First-principles data

We ran DFT (r2SCAN) on Y2Rh3Sn5 in Cmc2_1 and found that its density of electronic states g(E) within roughly 0.4 eV on either side of the Fermi level is 0.408 states/eV per atom.

When Cs2ScAgF6 in Fm-3m is calculated with DFT (PBEsol), the average volume per atom is 17.8 Å3/atom.